Calculated properties

CsBrCl₂ (R3̄m) was studied in DFT-PBEsol, where its lattice parameter a equals 6.135 Å, its c equals 11.74 Å, its theoretical density equals 3.693 g/cm3 and its avg. NN distance rNN equals 2.666 Å.